DFT results

With r2SCAN, we obtain for Ca$_5$Si$_2$N$_6$ (C2/m) a mean Ca Bader volume of 12.7 Å^3, a mean Si Bader volume of 3.6 Å^3 and a mean N Bader volume of 18.9 Å^3.

Calculations on Ce$_2$VZnAs$_2$O$_2$ (P$\bar{4}$m2) with r2SCAN yield a mean Ce Bader volume of 18.7 Å^3, a mean V Bader volume of 13.0 Å^3, a mean Zn Bader volume of 14.5 Å^3, a mean As Bader volume of 27.7 Å^3 and a mean O Bader volume of 12.6 Å^3.

With r2SCAN+rVV10, we obtain for Na$_6$MnSe$_4$ (P6$_3$mc) a mean Na Bader volume of 10.3 Å^3, a mean Mn Bader volume of 14.5 Å^3 and a mean Se Bader volume of 47.2 Å^3.

With r2SCAN, we obtain for Sc2SnO2 (I4/mmm) a mean Sc Bader volume of 10.3 Å^3, a mean Sn Bader volume of 40.6 Å^3 and a mean O Bader volume of 12.1 Å^3.

Calculations on Ni6Zn2B (Fm-3m) with r2SCAN yield a mean Ni Bader volume of 11.2 Å^3, a mean Zn Bader volume of 11.1 Å^3 and a mean B Bader volume of 6.5 Å^3.

Calculations on LiTlUBr$_6$ (P$\bar{3}$1c) with r2SCAN+U yield a mean Li Bader volume of 4.1 Å^3, a mean Tl Bader volume of 34.4 Å^3, a mean U Bader volume of 20.3 Å^3 and a mean Br Bader volume of 41.9 Å^3.

With r2SCAN+rVV10, we obtain for C$_{15}$H$_{13}$BrN$_2$O (P2$_1$) a mean C Bader volume of 10.1 Å^3, a mean H Bader volume of 6.1 Å^3, a mean O Bader volume of 16.4 Å^3, a mean N Bader volume of 15.3 Å^3 and a mean Br Bader volume of 39.0 Å^3.

Calculations on AcScZn$_2$Al$_2$ (P$\bar{3}$m1) with r2SCAN yield a mean Ac Bader volume of 29.6 Å^3, a mean Sc Bader volume of 12.1 Å^3, a mean Zn Bader volume of 25.1 Å^3 and a mean Al Bader volume of 19.7 Å^3.

Calculations on YCuSn (P6$_3$/mmc) with r2SCAN yield a mean Y Bader volume of 16.6 Å^3, a mean Cu Bader volume of 18.7 Å^3 and a mean Sn Bader volume of 30.4 Å^3.

With r2SCAN+rVV10, we obtain for C$_5$H$_5$N$_6$NaO (P2$_1$/c) a mean Na Bader volume of 8.9 Å^3, a mean C Bader volume of 8.6 Å^3, a mean O Bader volume of 20.6 Å^3, a mean N Bader volume of 14.1 Å^3 and a mean H Bader volume of 4.5 Å^3.

With r2SCAN+U+rVV10, we obtain for FrNiCl$_3$ (P6$_3$/mmc) a mean Fr Bader volume of 39.8 Å^3, a mean Ni Bader volume of 10.0 Å^3 and a mean Cl Bader volume of 28.2 Å^3.

With r2SCAN, we obtain for MnRh4CuIn2 (P4/mmm) a mean Mn Bader volume of 10.8 Å^3, a mean Rh Bader volume of 17.2 Å^3, a mean Cu Bader volume of 11.6 Å^3 and a mean In Bader volume of 14.1 Å^3.

With r2SCAN, we obtain for BaSr$_4$Zn$_5$ (P4/mmm) a mean Ba Bader volume of 30.5 Å^3, a mean Sr Bader volume of 22.3 Å^3 and a mean Zn Bader volume of 36.5 Å^3.

Calculations on C16H20O3S (Cc) with r2SCAN+rVV10 yield a mean C Bader volume of 9.9 Å^3, a mean H Bader volume of 6.6 Å^3, a mean O Bader volume of 18.0 Å^3 and a mean S Bader volume of 7.0 Å^3.

Calculations on CoFeN$_2$ (R3m) with r2SCAN yield a mean Co Bader volume of 9.3 Å^3, a mean Fe Bader volume of 9.1 Å^3 and a mean N Bader volume of 11.2 Å^3.

With r2SCAN, we obtain for Ag$_5$Zn$_2$Ga$_2$ (P$\bar{1}$) a mean Ag Bader volume of 17.6 Å^3, a mean Zn Bader volume of 13.9 Å^3 and a mean Ga Bader volume of 16.0 Å^3.

Calculations on Fe$_3$Ga$_2$ (R$\bar{3}$m) with r2SCAN yield a mean Fe Bader volume of 12.2 Å^3 and a mean Ga Bader volume of 15.9 Å^3.

Calculations on C6H8N2O2S (P-1) with r2SCAN+rVV10 yield a mean C Bader volume of 7.2 Å^3, a mean H Bader volume of 6.2 Å^3, a mean O Bader volume of 17.9 Å^3, a mean N Bader volume of 10.1 Å^3 and a mean S Bader volume of 24.9 Å^3.

Calculations on Y$_4$AlSi$_3$ (Pmm2) with r2SCAN yield a mean Y Bader volume of 17.3 Å^3, a mean Al Bader volume of 23.9 Å^3 and a mean Si Bader volume of 29.2 Å^3.

With r2SCAN, we obtain for Zr6Zn23Si (Fm-3m) a mean Zr Bader volume of 15.2 Å^3, a mean Zn Bader volume of 15.1 Å^3 and a mean Si Bader volume of 22.5 Å^3.

Calculations on BaPtAuSb$_2$ (P2$_1$/m) with r2SCAN+rVV10 yield a mean Ba Bader volume of 25.6 Å^3, a mean Pt Bader volume of 25.6 Å^3, a mean Au Bader volume of 25.0 Å^3 and a mean Sb Bader volume of 24.2 Å^3.

Calculations on Y$_3$Zn$_4$Si$_2$ (C2/m) with r2SCAN yield a mean Y Bader volume of 16.0 Å^3, a mean Zn Bader volume of 19.3 Å^3 and a mean Si Bader volume of 25.5 Å^3.

Calculations on NaTl$_2$AgSe$_2$ (Ibam) with r2SCAN+rVV10 yield a mean Na Bader volume of 9.1 Å^3, a mean Tl Bader volume of 31.5 Å^3, a mean Ag Bader volume of 19.9 Å^3 and a mean Se Bader volume of 32.3 Å^3.

Calculations on Bi3SbTe6 (P21/m) with r2SCAN+rVV10 yield a mean Bi Bader volume of 27.6 Å^3, a mean Sb Bader volume of 28.5 Å^3 and a mean Te Bader volume of 40.8 Å^3.